Computed values

SrPS4 (P-1, triclinic); WC; calculated smallest direct gap: 2.071 eV
SnLu2Te (I-42d, tetragonal); WC; calculated smallest direct gap: 0.326 eV